- V2CGe (R3m): HSE06 density of states within about 0.2 eV of the Fermi level 0.451 states/eV per atom, mean Fermi velocity 3.114 10⁵ m/s
- (110)-oriented Al4Pd5Mg surface (P4/mmm), 8.6 Å thick film: r²SCAN+D3(BJ) density of states within about 0.2 eV of the Fermi level 0.382 states/eV per atom
- BiNbZr3, film with its surfaces parallel to the (001) planes, about 11 Å thick, orientation given in the ordered crystal's axes, with tin in place of the outermost bismuth: rMS-RPBEl density of states within about 0.2 eV of the Fermi level 1.414 states/eV per atom
- Ni8Nb, film with its surfaces parallel to the (100) planes, thickness ≈ 11 Å, indexed as {110} in the underlying cubic cell, Pd substituted for the outermost Ni: r2SCAN density of states within about 0.2 eV of the Fermi level 0.898 states/eV per atom, spin polarisation near the Fermi level -55.06 %, largest spin moment on one atom 0.571 μB
- (110)-oriented ZnSrBa2 surface (P4mm), 11.4 Å thick film: r2SCAN density of states within about 0.2 eV of the Fermi level 1.243 states/eV per atom
- MgZrZn2 (P4/mmm): HSE06 density of states within about 0.2 eV of the Fermi level 0.418 states/eV per atom, mean Fermi velocity 6.050 10⁵ m/s
- Co3Ni2Ag (P-6m2), (11-20) surface, 7.6 Å film: r2SCAN density of states within about 0.2 eV of the Fermi level 0.828 states/eV per atom, spin polarisation near the Fermi level -63.33 %, largest spin moment on one atom 2.131 μB
- diniobium carbide (P-3m1): BLYP density of states within about 0.2 eV of the Fermi level 0.484 states/eV per atom
- (001)-oriented β-bismuth ferrite surface, 10.7 Å thick film: PBEsol (remark: not the ground state) density of states within about 0.2 eV of the Fermi level 0.454 states/eV per atom, spin polarisation near the Fermi level -65.00 %, largest spin moment on one atom 2.912 μB
- Ni7Cu2 (P-62m): r2SCAN density of states within about 0.2 eV of the Fermi level 0.988 states/eV per atom, spin polarisation near the Fermi level -68.10 %, shear modulus (Hill average) 67.01 GPa, Young's modulus (Hill average) 180.4 GPa, elastic constant C11 317.2 GPa, elastic constant C12 158.3 GPa
- (10-10)-oriented Fe3Zr2Si surface (P63/mmc), 4.3 Å thick film: PBEsol density of states within about 0.2 eV of the Fermi level 1.163 states/eV per atom, spin polarisation near the Fermi level -35.87 %, largest spin moment on one atom 2.180 μB
- ZnLaAs2, film with its surfaces parallel to the (100) planes, slab thickness of about 8 Å, surface indexed in the ordered cell: vdW-DF-cx density of states within about 0.2 eV of the Fermi level 0.216 states/eV per atom
- (100)-oriented MnV10 surface (C2/m), 13.7 Å thick film: LDA density of states within about 0.2 eV of the Fermi level 1.378 states/eV per atom
- (110)-oriented ZnRhFeTa surface (F-43m), 6.4 Å thick film: r2SCAN density of states within about 0.2 eV of the Fermi level 0.690 states/eV per atom, spin polarisation near the Fermi level -20.42 %, largest spin moment on one atom 2.605 μB
- (11-20)-oriented Ga4CuNi2Y surface (R-3m), 6.1 Å thick film: HSE06 density of states within about 0.2 eV of the Fermi level 0.308 states/eV per atom
- (10-10)-oriented GaCu4Pt surface (P-3m1), 3.6 Å thick film: PBEsol density of states within about 0.2 eV of the Fermi level 0.485 states/eV per atom
- (110)-oriented CuCaO2 surface (Cmmm), 18.9 Å thick film: HSE06 density of states within about 0.2 eV of the Fermi level 0.161 states/eV per atom
- (110)-oriented ZnPd2Fe surface (P4/mmm), 3.9 Å thick film: r2SCAN density of states within about 0.2 eV of the Fermi level 0.709 states/eV per atom, spin polarisation near the Fermi level -60.50 %, largest spin moment on one atom 3.276 μB
- (110)-oriented AlAgYLa surface (P4mm), 10.1 Å thick film: rev-vdW-DF2 density of states within about 0.2 eV of the Fermi level 0.939 states/eV per atom
- NiPdCo6 (P3m1): PBEsol density of states within about 0.2 eV of the Fermi level 0.938 states/eV per atom, spin polarisation near the Fermi level -64.22 %, shear modulus (Hill average) 103.1 GPa, Young's modulus (Hill average) 269.3 GPa, elastic constant C11 382.7 GPa, elastic constant C12 180.7 GPa
- Zn4Au2Zr3, film with its surfaces parallel to the (001) planes, ~14 Å thick ({10-11} of the parent hexagonal lattice): PBEsol density of states within about 0.2 eV of the Fermi level 0.624 states/eV per atom
- (10-10)-oriented ReB2-type ruthenium diboride surface, 10.0 Å thick film: PBEsol density of states within about 0.2 eV of the Fermi level 0.358 states/eV per atom
- VHf2S3Se3 (Cm), freestanding sheet, 2L: r²SCAN+D3(BJ) density of states within about 0.2 eV of the Fermi level 0.321 states/eV per atom, spin polarisation near the Fermi level 82.92 %, largest spin moment on one atom 1.273 μB
- Hf2CN (P4/nmm): r²SCAN+SOC density of states within about 0.2 eV of the Fermi level 0.178 states/eV per atom